Computed values

Within r2SCAN, InPd2RhSn2Y3 (space group Amm2, #38) is found to have a free-carrier plasma energy without interband screening of 3.47 eV, a lowest of the three principal unscreened plasma energies of 2.51 eV, a lowest bulk plasmon energy of 13.81 eV, a solar absorptance at zero transmittance of 50 %, a visible light transmittance of a 10 nm film of 25 % and a hyperbolic spectral bandwidth Δ(ħω) of 0.00 eV.
Within r2SCAN, hexagonal RuScSi is found to have a first-neighbor distance r(Ru–Si) of 2.41 Å and a first-neighbor distance r(Sc–Si) of 2.69 Å.